Computed values

polar orthorhombic (Pca21) ZrO2 with Sc on 6.25% of the cation sites and Cl on 3.12% of the anion sites, stress-free, one quasi-random Zr30Sc2O62Cl2 cell, single domain, axis 1 the long one and 3 along the polarization as counted from fluorite by HSE06 (remark: not checked against measurements) => d33 -3.2 pm/V, d31 -6.0 pm/V, d32 -2.7 pm/V, d15 -6.1 pm/V, d24 6.8 pm/V, substrate-clamped piezoelectric response d33,f along c -5.27 pm/V